DFT results

| Formula | Space group | Method | max. atomic moment [μ_B] | Magnetisation μ0M [T] | FM stabilisation energy against the most favourable competing order [meV per magnetic atom] |
|---|---|---|---|---|---|
| RbTiVS4 | Cm | r2SCAN meta-GGA | 1.59 | 0.00 | -7 |